{"compound": "Rh5Cu", "space_group": "C2/m", "system": "(0 1 0) surface plane, 7.5 Å thick", "method": "GGA-PBEsol", "work function [eV]": 5.20}
{"compound": "Ta2Mo3", "space_group": "P4/mmm", "system": "(1 1 0) surface plane, 9.0 Å thick", "method": "HSE", "work function [eV]": 4.60}